DFT-LDA predicts that ordered Zn₀.₅Cd₀.₅Se (space group P4mm, no. 99) (on the lattice of SnCdSe2) has a DOS near E_F (about ±0.2 eV) of 0.431 states/eV per atom and a Fermi velocity averaged over the Fermi surface of 4.164 10⁵ m/s.